Calculated properties

1. α-cristobalite SiO2(101) with 4.9 single silanols per nm², band of the symmetric Ga-C stretch of CH3 bonded to Ga (one mode per cell) at the reacting site after the step Hf-O-H* + GaMe3 → Hf-O-GaMe2* + CH4 (earlier: HfCl4 binds at O-H and loses Cl as HCl, then H2O replaces the grafted group's Cl with OH, releasing HCl (three times)), 1.6 nm² cell: r²SCAN+rVV10 (remark: such values missed their lab check in r2SCAN+rVV10; the product may have lower forms) wave number (harmonic) 542 cm⁻¹, vibrational wavenumber in the harmonic approximation with hydrogen exchanged for deuterium 493 cm⁻¹
2. thermal ALD of W on W(110) using WO₂Cl₂ and HCOOH, doses: 10 Pa for 2 s then 100 Pa for 10 s, with 5 s purges: a mean-field microkinetic model on RPBE//rev-vdW-DF2 (worse than guessing on published processes) (remark: this model missed its lab check; saturation is unsure, as dense layers rebuild the surface; no growth of W; that may be false, as this functional puts deposition too far uphill) net areal density of W atoms added per cycle at 100 °C 0.00 atoms/nm², net areal density of W atoms added per cycle at 200 °C 0.00 atoms/nm², net areal density of W atoms added per cycle at 300 °C 0.00 atoms/nm², net areal density of W atoms added per cycle at 400 °C 0.00 atoms/nm²